Ti3HfC2Se2 (P3m1, no. 156) was studied in r²SCAN, where its enthalpy of formation equals -1.27 eV atom⁻¹.
Within MACE-MPA-0 (machine-learned potential), Ni2RuMgC (P4/mmm, no. 123) is found to have an enthalpy of formation of -0.09 eV atom⁻¹.
C10H6Cl6N2O2 (P-1, no. 2) was studied in r²SCAN+D3(BJ) (remark: doubtful: it includes the strain energy of another functional's geometry), where its enthalpy of formation equals -0.29 eV atom⁻¹.
Within RPA@PBEsol, MoMn2N (P-6m2, no. 187) (remark: doubtful: it includes the strain energy of another functional's geometry) is found to have an enthalpy of formation of -0.07 eV atom⁻¹.
Al4CoRh2Ag (R-3m, no. 166) was studied in DFT-LDA (remark: doubtful: it includes the strain energy of another functional's geometry), where its enthalpy of formation equals -0.66 eV atom⁻¹.
AgNi6Ir (P4/mmm, no. 123) was studied in r²SCAN+rVV10 (remark: doubtful: it includes the strain energy of another functional's geometry), where its enthalpy of formation equals 0.13 eV atom⁻¹.
PbLi2GeS3Se (Cc, no. 9) was studied in SCAN+rVV10 (remark: doubtful: it includes the strain energy of another functional's geometry), where its enthalpy of formation equals -0.93 eV atom⁻¹.
Zr3Bi2Sb (Cmcm) was studied in vdW-DF3-opt1 (remark: doubtful: it includes the strain energy of another functional's geometry), where its enthalpy of formation equals -0.55 eV atom⁻¹.
Within GGA-PBEsol, Ru3AgNi2Pt2 (I4mm, no. 107) is found to have an enthalpy of formation of 0.22 eV atom⁻¹.
Within BEEF-vdW, Ag5Au3 (Amm2) (remark: doubtful: it includes the strain energy of another functional's geometry) is found to have an enthalpy of formation of -0.01 eV atom⁻¹.
Within HSE, K4Na2SbBi (P-6m2, no. 187) is found to have an enthalpy of formation of -0.48 eV atom⁻¹.
CoFeMg6C8 (P-1, no. 2) was studied in r²SCAN, where its enthalpy of formation equals 0.15 eV atom⁻¹.
Within HSE06+D3(BJ), Mo3TaSe7Te (P3m1, no. 156) (remark: doubtful: it includes the strain energy of another functional's geometry) is found to have an enthalpy of formation of -0.71 eV atom⁻¹.
Within r²SCAN, ScHf2N (P6_3/mmc, no. 194) is found to have an enthalpy of formation of -0.95 eV atom⁻¹.
CdBiAsO5 (P-1) was studied in GGA-PBEsol, where its enthalpy of formation equals -1.35 eV atom⁻¹.
PuSi (plutonium monosilicide) (Pm-3m, no. 221) was studied in GGA-PBEsol, where its enthalpy of formation equals -0.48 eV atom⁻¹.
Within PET-OMat-S (machine-learned potential), Au3Ti2 (Cmcm, no. 63) is found to have an enthalpy of formation of -0.42 eV atom⁻¹.
Al2Ti6PN (C2/m, no. 12) was studied in HSE, where its enthalpy of formation equals -0.85 eV atom⁻¹.
Within DFT-LDA, Li2Pd5Sb (I4/mmm, no. 139) (remark: doubtful: it includes the strain energy of another functional's geometry) is found to have an enthalpy of formation of -0.39 eV atom⁻¹.
Within GGA-PBEsol, Ni5Co4Fe3 (Pmm2, no. 25) is found to have an enthalpy of formation of -0.04 eV atom⁻¹.
Within GGA-PBEsol, Zn4Cd2MgTe7 (R3m, no. 160) is found to have an enthalpy of formation of -0.43 eV atom⁻¹.
Al3Te2Se2 (C2/m, no. 12) was studied in HSE, where its enthalpy of formation equals -0.58 eV atom⁻¹.
Within DFT-LDA, WNa2Br6 (Fm-3m, no. 225) is found to have an enthalpy of formation of -1.09 eV atom⁻¹.
Within PET-MAD-S 1.6 (machine-learned potential), LiRbSiF6 (P312, no. 149) is found to have an enthalpy of formation of -3.40 eV atom⁻¹.